| crystal | system | functional | remark | ⁷¹Ga quadrupolar coupling constant C_Q [MHz] |
|---|---|---|---|---|
| low-density a-InGaZnO4 model with ρ = 4.75 g·cm⁻³ | Ga atom (bonded to 5 O; 3.88 Å from the defect) at interstitial H (charge -1; as H on metal; nearest metals Ga at 1.5 Å, In at 3.0 Å, Ga at 3.2 Å, Ga at 3.4 Å and Ga at 3.5 Å) | HSE06 on r²SCAN geometries | such values missed their lab check; a learned potential made the glass; usually not the lowest form at this charge | -19.3 |